{"compound": "WRu4Al3", "space_group": "I4/mmm", "method": "GGA-PBEsol", "calculated VBM–CBM gap [eV]": 0.0}
{"compound": "In2NiIr2Hf3Mg", "space_group": "No. 38", "method": "r2SCAN+rVV10", "mean atomic volume [A^3/atom]": 18}